Formula, Space group, Functional, Volume per atom [Å3/atom]
Hf₄AsC₂S, P6̄m2, optB88-vdW, 15
ordered Sc₀.₆Ga₀.₂Al₀.₂N, R3m, DFT-PBEsol, 13